- intermetallic Tb11Pd4In9 [Cmmm, orthorhombic]: r²SCAN shortest Tb–Pd distance 2.84 Å, shortest Pd–In distance 3.02 Å, shortest In–In bond length 3.04 Å, shortest Tb–In distance 3.20 Å
- C16H12B2Mn2O6 [P21/c, monoclinic]: HSE06 calculated smallest valence-to-conduction band separation at the same k-point 4.36 eV, calculated fundamental gap including spin–orbit effects 4.35 eV
- CoPd4Pt4 [I4/mmm]: r²SCAN ρλ along the worst axis 8.01 ×10⁻¹⁶ Ω m², spin polarization of the current 19 %
- CdInIO6 [P-31c]: r²SCAN per-atom electron population of the occupied Cd(4d) states 9.9, Cd 4d-band center vs. VBM (occupied states) -6.01 eV, per-atom electron population of the occupied In(5s) states 0.5, In 5s-band center vs. VBM (occupied states) -5.05 eV, per-atom electron population of the occupied In(5p) states 0.7, In 5p-band center vs. VBM (occupied states) -3.52 eV